Simulation summary

* addition channel of the gas-phase MoO₂I₂ + BH₃ reaction leading to MoH(O)(BH₂O)I₂: transition-state theory with Eckart tunneling on PW6B95-D3(BJ)//ωB97X-D3(BJ) (remark: not checked against measurements; in ωB97M-V at 300 °C it's limited by collisions, so only an upper bound; one step's saddle wasn't found in DFT; overstated, as the saddle lies below the reactants; may be far slower at low pressure) log10 rate constant (cm3 molecule-1 s-1, 100 °C, high-P limit) -9.2, log10 rate constant (cm3 molecule-1 s-1, 200 °C, high-P limit) -9.2, log10 rate constant (cm3 molecule-1 s-1, 300 °C, high-P limit) -9.1, log10 rate constant (cm3 molecule-1 s-1, 400 °C, high-P limit) -9.1
* hydrolytic cleavage of the silicon–nitrogen bond of the SiCN model compound Si(CH₃)₂(NH₂)-NHSiH₃ by H₃O⁺ in aqueous acid, 3 additional explicit waters, etchant concentration 1 mol/L, associative mechanism, alternative to the lowest-energy path located: LC-ωPBE-D3(BJ)/SMD//B3LYP-D4 (remark: this method missed its lab check; ωB97M-V's Si-N barriers are far below those from measured etch rates) overall free-energy barrier ΔG‡ (25 °C, largest climb from the reactants or any earlier minimum) 63.6 kJ mol⁻¹
* pair of neutral K and Ru atoms in vacuum, lowest-energy spin-unrestricted solution found: scalar-relativistic r²SCAN ⟨S²⟩ at 1.2 Å 0.75, ⟨S²⟩ at 1.3 Å 0.76, ⟨S²⟩ at 1.4 Å 0.75, ⟨S²⟩ at 1.5 Å 0.75, ⟨S²⟩ at 1.6 Å 0.76, ⟨S²⟩ at 1.8 Å 0.77
* CaF2 (space group Fm-3m), cleavage on the (211) plane, fluorite-type structure, cut between atomic planes 1.11 Å apart, with Ca and F outermost on both sides: r²SCAN number of broken bonds per unit area 44.2 per nm², longitudinal modulus along the plane normal 146 GPa
* the gas-phase ion-pair formation e⁻ + Ta(NtBu)Cl → TaCl⁻ + NtBu⁺ (rearranged) + e⁻: ωB97M-V//ωB97X-D3(BJ) (remark: not checked against measurements; includes a large, rough spin-orbit shift; spin-contaminated) thermochemical onset at 0 K 10.63 eV
* amorphous InGaZnO4, O atom (of a hydroxyl; neighbours In at 2.18 Å (which has 5 O), In at 2.23 Å (6 O), In at 2.52 Å (6 O); H at 0.970 Å; 0.97 Å from the defect) at interstitial H (charge +1; as a hydroxyl; nearest metals In at 2.6 Å, In at 2.6 Å, In at 2.8 Å, Ga at 3.3 Å and In at 3.3 Å): r²SCAN (remark: such values missed their lab check; a learned potential made the glass) NQCC C_Q for ¹⁷O -6.61 MHz, EFG tensor asymmetry 0.69
* an O vacancy near the interface of orthorhombic Hf0.5Zr0.5O2(100) on amorphous SiO2, 0.7 Å into the amorphous SiO2 from interface 2, at a site bonded to 1 Hf + 1 Si: TASK (remark: one site in one model; shallow levels aren't counted; includes a wider rearrangement of the stack; probably a metastable form) favored charge state at E_F = E_V of orthorhombic Hf₀.₅Zr₀.₅O₂ 2 e
* B3-type AlN with Sc at 41.7% cation-site occupancy, relaxed lattice parameters and positions (zero stress), one Al₂₈Sc₂₀N₄₈ SQS, no configurational averaging: DFT-LDA (remark: the same calculation in HSE06 missed its lab check) theoretical VBM–CBM gap (counting any defect levels) 2.71 eV
* clean TiC(100), reaction MoF6 → MoF4* + F* + F* (in which further bonds part too), 1.21 nm² surface unit cell, gas-phase pressure of 10 Pa: transition-state theory on rev-vdW-DF2//r²SCAN+rVV10 (remark: this method missed its lab check on sticking probabilities; a lower path may exist; other bonds change too; the saddle covers only part of the step; the saddle may be that of another motion) log10 of net reaction events per site per second at 150 °C, disregarding competing reactions 4.2, log10 of net reaction events per site per second at 250 °C, disregarding competing reactions 4.2, log10 of net reaction events per site per second at 350 °C, disregarding competing reactions 4.2, log10 of net reaction events per site per second at 450 °C, disregarding competing reactions 4.1
* free-standing (011)-oriented film of polar orthorhombic HfO₂ (Pmn21, 5 cation layers thick), indexing cell 3.4 × 5.1 × 3.8 Å, biaxial strain: +1.5%, adsorbates: none: r²SCAN on r²SCAN+rVV10 geometries (remark: not checked against measurements; includes the effect of the field from its faces' net charge) slab excess energy over the equally strained bulk, divided by the combined area of both faces 1.361 J/m², total energy minus that of the strain-free bulk P21/c structure 515.6 meV per cation
* gaseous Ru(cyclo[C(C(CH3)2)CHCHC(CH3)CHCH])(tmm), tmm: trimethylenemethane: ωB97X-D3(BJ) total dipole moment 2.05 D
* HCOOH adsorbed on Co(0001) precovered with 1 ML H in fcc hollows, coverage 1.19 per nm², reacted: CH3O2 (with H from the surface, on Co): vdW-DF2 (remark: not checked against measurements; other products may be lower) adsorption energy of the reacted state relative to the gas-phase molecule (negative if exothermic) -0.01 eV